We ran PBEsol + Landauer transport on the Sc-rich antiphase domain boundary on (1 0 0), displacement 1/2[1 -1 1], in CsCl-type ScAl (remark: the same calculation in r2SCAN missed its lab check on pure metals' clean boundaries; without spin, though a magnetic state lies lower) and found that its specific resistance is 3.40 fΩ m², its mean electron reflection probability is 56.1 % and its Landauer conductance per area is 0.1650 ×10¹⁵ S/m².
We ran LAK + Landauer transport on the C54 TiSi2(001) / 3 atomic planes of Ta-terminated rock-salt TaN(111) / bcc Mo(110) junction (bottom crystal first, 6:14:16 matched surface cells, up to 2.5% strain, close-packed rows rotated 18° in the second crystal and 0° from those in the third, indexed with a < b < c) (remark: the same calculation in r2SCAN missed its lab check on sharp joins of pure metals; an idealized interface) and found that its specific resistance is 2.67 fΩ m², its mean electron reflection probability (incident from the lower TiSi2) is 54.5 %, its mean electron reflection probability (incident from the upper Mo) is 77.2 % and its Landauer conductance per area is 0.2471 ×10¹⁵ S/m².
When the Al-terminated θ-CuAl2(110) / one sheet of h-BN / Al-terminated θ-CuAl2(110) junction (bottom to top, 1:4:1 surface-cell match, max strain 2.2%, close-packed rows of each layer rotated 28° then 28° from the layer below, zigzag rows for the sheet) is calculated with r2SCAN + Landauer transport (remark: this method missed its lab check on sharp joins of pure metals; an idealized interface; may not be converged), the specific resistance is 33.6 fΩ m², the mean electron reflection probability is 96.8 % and the Landauer conductance per area is 0.02877 ×10¹⁵ S/m².
When the Cu/S/Cu sandwich with fcc (111) leads and an S coverage of 12 atoms/nm² (bottom-to-top order, close-packed directions parallel, both leads aligned) is calculated with PBEsol + Landauer transport (remark: the same calculation in r2SCAN missed its lab check on sharp joins of pure metals; an idealized interface), the specific resistance is 3.68 fΩ m², the mean electron reflection probability is 80.4 % and the Landauer conductance per area is 0.2184 ×10¹⁵ S/m².
When the Σ83 (992)[1-10] symmetric tilt grain boundary in bcc Ta is calculated with LAK + Landauer transport (remark: the same calculation in r2SCAN missed its lab check; may depend on the cell's size), the specific resistance is 0.673 fΩ m², the mean electron reflection probability is 52.3 % and the Landauer conductance per area is 0.7767 ×10¹⁵ S/m².
When the fcc Rh(111) / 7 atomic planes of Ta-terminated rock-salt TaN(111) / fcc Rh(111) junction (listed from the bottom up, matched at 4:3:4 surface cells, strained by up to 0.1%, each crystal's close-packed rows turned from the last one's by 30° then 30°, the two leads aligned) is calculated with LAK + Landauer transport (remark: the same calculation in r2SCAN missed its lab check on sharp joins of pure metals; an idealized interface), the specific resistance is 1.32 fΩ m², the mean electron reflection probability is 74.6 % and the Landauer conductance per area is 0.5659 ×10¹⁵ S/m².
When the Si-terminated fluorite CoSi2(111) / one sheet of h-BN / Si-terminated fluorite CoSi2(111) junction (listed from the bottom up, matched at 4:9:4 surface cells, close-packed rows parallel, the two leads twinned, taking the sheet's zigzag rows) is calculated with r2SCAN + Landauer transport (remark: this method missed its lab check on sharp joins of pure metals; an idealized interface), the specific resistance is 36.8 fΩ m², the mean electron reflection probability is 96.8 % and the Landauer conductance per area is 0.02629 ×10¹⁵ S/m².
When the W/Ta3SiN2/W via interface, bcc (110) on both sides, with ≈10 Å of melt-quenched Ta3SiN2 (lowest total energy among 3 small samples, stack order bottom → top, close-packed rows aligned parallel) is calculated with PBEsol + Landauer transport (remark: the same calculation in r2SCAN missed its lab check on sharp joins of pure metals; a learned potential made the glass), the specific resistance is 3.89 fΩ m², the mean electron reflection probability is 77.6 % and the Landauer conductance per area is 0.1995 ×10¹⁵ S/m².
When the asymmetric 59° (-3 1 7)/(0 0 -1) bicrystal boundary in NiSi (MnP prototype) is calculated with r2SCAN + Landauer transport (remark: this method missed its lab check on pure metals' clean boundaries; a lower structure may exist), the specific resistance is 2.87 fΩ m², the mean electron reflection probability (incident from the (-3 1 7) grain) is 62.8 %, the mean electron reflection probability (incident from the (0 0 -1) grain) is 58.3 % and the Landauer conductance per area is 0.2109 ×10¹⁵ S/m².
We ran LAK + Landauer transport on the C54 TiSi2 (131) twin boundary (a-axis shortest, c-axis longest) (remark: the same calculation in r2SCAN missed its lab check on pure metals' clean boundaries) and found that its specific resistance is 1.90 fΩ m², its mean electron reflection probability is 54.4 % and its Landauer conductance per area is 0.2866 ×10¹⁵ S/m².
We ran PBEsol + Landauer transport on the Cu/HfN/Cu sandwich with fcc (111) metal and a 4-plane B1 HfN(001) interlayer (bottom electrode first and aligned with the top one, 15:8:15 matched surface cells, up to 1.8% strain, close-packed rows parallel) (remark: the same calculation in r2SCAN missed its lab check on sharp joins of pure metals; an idealized interface) and found that its specific resistance is 2.85 fΩ m², its mean electron reflection probability is 76.1 % and its Landauer conductance per area is 0.2669 ×10¹⁵ S/m².
When the asymmetric 40.5° grain boundary (5 -14 3)/(-5 -13 6) (Σ23) in fcc Ir is calculated with PBEsol + Landauer transport (remark: the same calculation in r2SCAN missed its lab check), the specific resistance is 0.660 fΩ m², the mean electron reflection probability (incident from the (5 -14 3) grain) is 57.8 %, the mean electron reflection probability (incident from the (-5 -13 6) grain) is 57.2 % and the Landauer conductance per area is 0.8714 ×10¹⁵ S/m².
We ran PBEsol + Landauer transport on CsCl-structure RuAl(110) / 11-plane Ta-terminated rock-salt TaN(111) / CsCl-structure RuAl(110) (written from the bottom layer up, lattice-matched with 8:12:8 surface cells, strains up to 3%, close-packed rows misoriented by 7° at the lower interface and 7° at the upper) (remark: the same calculation in r2SCAN missed its lab check on sharp joins of pure metals; an idealized interface; a layer is distorted or partly rebuilt) and found that its specific resistance is 4.19 fΩ m², its mean electron reflection probability is 85.1 % and its Landauer conductance per area is 0.2031 ×10¹⁵ S/m².
When the Σ21 (4-21)[11-2] symmetric tilt grain boundary in fcc Ag is calculated with PBEsol + Landauer transport (remark: the same calculation in r2SCAN missed its lab check), the specific resistance is 0.113 fΩ m², the mean electron reflection probability is 9.02 % and the Landauer conductance per area is 0.7999 ×10¹⁵ S/m².
When the asymmetric 21.8° grain boundary (1 -5 3)/(1 -17 5) (Σ21) in CsCl-type RuAl is calculated with LAK + Landauer transport (remark: the same calculation in r2SCAN missed its lab check on pure metals' clean boundaries; a lower structure may exist; a form of nearly equal energy has another resistance), the specific resistance is 1.48 fΩ m², the mean electron reflection probability (incident from the (1 -5 3) grain) is 66.8 %, the mean electron reflection probability (incident from the (1 -17 5) grain) is 65.5 % and the Landauer conductance per area is 0.4475 ×10¹⁵ S/m².
We ran PBEsol + spin-orbit coupling + Landauer transport on the hcp Ru(0001) / P-3m1 Pt2Al3(11-20) junction (ordered bottom → top, 12:2 lateral supercell, strained ≤2.1%, close-packed directions in parallel) (remark: the same calculation in r2SCAN missed its lab check on sharp joins of pure metals; an idealized interface) and found that its specific resistance is 2.43 fΩ m², its mean electron reflection probability (incident from the lower Ru) is 83.9 %, its mean electron reflection probability (incident from the upper Pt2Al3) is 44.7 % and its Landauer conductance per area is 0.2648 ×10¹⁵ S/m².
We ran r2SCAN + Landauer transport on the Mo/Ta3SiN2/Mo via interface, bcc (110) on both sides, with ≈10 Å of melt-quenched Ta3SiN2 (mean across 3 small structures, listed from the bottom, parallel close-packed rows) (remark: this method missed its lab check on sharp joins of pure metals; a learned potential made the glass) and found that its specific resistance is 3.49 fΩ m².
We ran PBEsol + Landauer transport on the asymmetric 48.2° grain boundary (5 -7 1)/(-1 -1 1) (Σ15) in L12 Al3Li (remark: the same calculation in r2SCAN missed its lab check on pure metals' clean boundaries; a form of nearly equal energy has another resistance) and found that its specific resistance is 0.688 fΩ m², its mean electron reflection probability (incident from the (5 -7 1) grain) is 40.2 %, its mean electron reflection probability (incident from the (-1 -1 1) grain) is 38.0 % and its Landauer conductance per area is 0.5687 ×10¹⁵ S/m².
When the asymmetric 52.2° grain boundary (5 -11 3)/(-5 -9 7) (Σ31) in L12 Al3Sc is calculated with LAK + Landauer transport (remark: the same calculation in r2SCAN missed its lab check on pure metals' clean boundaries), the specific resistance is 1.92 fΩ m², the mean electron reflection probability (incident from the (5 -11 3) grain) is 52.4 %, the mean electron reflection probability (incident from the (-5 -9 7) grain) is 51.2 % and the Landauer conductance per area is 0.2701 ×10¹⁵ S/m².
We ran PBEsol + Landauer transport on the sigma-3 [1-10] tilt boundary joining the (22-1) plane of one bcc W grain to the (001) plane of the other (remark: the same calculation in r2SCAN missed its lab check) and found that its specific resistance is 1.49 fΩ m², its mean electron reflection probability (incident from the (22-1) grain) is 57.4 %, its mean electron reflection probability (incident from the (001) grain) is 59.3 % and its Landauer conductance per area is 0.3917 ×10¹⁵ S/m².
When the hcp Ru(10-10) / 3.5 O atoms per nm² / hcp Ru(10-10) junction (listed from the bottom up, close-packed rows parallel) is calculated with PBEsol + Landauer transport (remark: the same calculation in r2SCAN missed its lab check on sharp joins of pure metals; an idealized interface), the specific resistance is 0.355 fΩ m², the mean electron reflection probability is 33.3 % and the Landauer conductance per area is 0.9393 ×10¹⁵ S/m².
We ran r2SCAN + Landauer transport on the bcc Mo(110) / L12 Al3Li(111) junction (listed from the bottom up, matched at 12:3 surface cells, strained by up to 2.5%, close-packed rows parallel) (remark: this method missed its lab check on sharp joins of pure metals; an idealized interface) and found that its specific resistance is 1.40 fΩ m², its mean electron reflection probability (incident from the lower Mo) is 63.6 %, its mean electron reflection probability (incident from the upper Al3Li) is 53.9 % and its Landauer conductance per area is 0.4189 ×10¹⁵ S/m².
We ran r2SCAN + Landauer transport on CsCl-structure RhAl(110) / 7-plane Ta-terminated rock-salt TaN(111) / CsCl-structure RhAl(110) (written from the bottom layer up, lattice-matched with 8:12:8 surface cells, strains up to 2.9%, close-packed rows misoriented by 7° at the lower interface and 7° at the upper) (remark: this method missed its lab check on sharp joins of pure metals; an idealized interface; a layer is distorted or partly rebuilt) and found that its specific resistance is 11.9 fΩ m², its mean electron reflection probability is 82.6 % and its Landauer conductance per area is 0.06952 ×10¹⁵ S/m².
When the bcc Mo(110)/O (35.6 atoms/nm²)/bcc Mo(110) interface (bottom-to-top order, close-packed directions parallel) is calculated with LDA + Landauer transport (remark: the same calculation in r2SCAN missed its lab check on sharp joins of pure metals; an idealized interface; its magnetic state is unsure; a lower structure may exist), the specific resistance is 7.11 fΩ m², the mean electron reflection probability is 89.6 % and the Landauer conductance per area is 0.1259 ×10¹⁵ S/m².
We ran PBEsol + Landauer transport on the (323) twin boundary in θ-CuAl2 (remark: the same calculation in r2SCAN missed its lab check on pure metals' clean boundaries; may include another fault beside the boundary) and found that its specific resistance is 1.08 fΩ m², its mean electron reflection probability is 52.0 % and its Landauer conductance per area is 0.4823 ×10¹⁵ S/m².
We ran r2SCAN + Landauer transport on the Σ3 (22-1)/(001)[1-10] asymmetric tilt grain boundary in rock-salt TiN (remark: this method missed its lab check on pure metals' clean boundaries; may not be converged) and found that its specific resistance is 1.57 fΩ m², its mean electron reflection probability (incident from the (22-1) grain) is 68.0 %, its mean electron reflection probability (incident from the (001) grain) is 63.0 % and its Landauer conductance per area is 0.4166 ×10¹⁵ S/m².
We ran PBEsol + spin-orbit coupling + Landauer transport on the Σ7 (0001) twist grain boundary in hcp Re (remark: the same calculation in r2SCAN missed its lab check) and found that its specific resistance is 1.06 fΩ m², its mean electron reflection probability is 52.9 % and its Landauer conductance per area is 0.4978 ×10¹⁵ S/m².
When the asymmetric 48.2° grain boundary (5 -7 1)/(-1 -1 1) (Σ15) in fluorite AuAl2 is calculated with PBEsol + spin-orbit coupling + Landauer transport (remark: the same calculation in r2SCAN missed its lab check on pure metals' clean boundaries), the specific resistance is 1.56 fΩ m², the mean electron reflection probability (incident from the (5 -7 1) grain) is 50.4 %, the mean electron reflection probability (incident from the (-1 -1 1) grain) is 53.2 % and the Landauer conductance per area is 0.3313 ×10¹⁵ S/m².
We ran r2SCAN + Landauer transport on the C11b MoSi2(110) / 4 atomic planes of bcc Ta(110) / C11b MoSi2(110) junction (written from the bottom layer up, lattice-matched with 3:7:3 surface cells, strains up to 2.1%, close-packed rows misoriented by 6° at the lower interface and 6° at the upper) (remark: this method missed its lab check on sharp joins of pure metals; an idealized interface; sensitive to the cell, as the crystal has few channels) and found that its specific resistance is 10.3 fΩ m², its mean electron reflection probability is 55.1 % and its Landauer conductance per area is 0.05328 ×10¹⁵ S/m².
We ran LAK + Landauer transport on the bcc Mo(110) / 7.1 Cl atoms per nm² / bcc W(110) junction (bottom layer first, strain at most 0.3%, close-packed rows parallel) (remark: the same calculation in r2SCAN missed its lab check on sharp joins of pure metals; an idealized interface; a lower structure may exist) and found that its specific resistance is 2.19 fΩ m², its mean electron reflection probability (incident from the lower Mo) is 73.2 %, its mean electron reflection probability (incident from the upper W) is 57.4 % and its Landauer conductance per area is 0.2982 ×10¹⁵ S/m².
When the (42-61) twin boundary in WC-type WC is calculated with r2SCAN + Landauer transport (remark: this method missed its lab check on pure metals' clean boundaries; a lower structure may exist), the specific resistance is 8.87 fΩ m², the mean electron reflection probability is 70.6 % and the Landauer conductance per area is 0.07963 ×10¹⁵ S/m².
When the Σ37 (610)[001] symmetric tilt grain boundary in CsCl-type RhAl is calculated with r2SCAN + Landauer transport (remark: this method missed its lab check on pure metals' clean boundaries), the specific resistance is 2.01 fΩ m², the mean electron reflection probability is 48.3 % and the Landauer conductance per area is 0.2402 ×10¹⁵ S/m².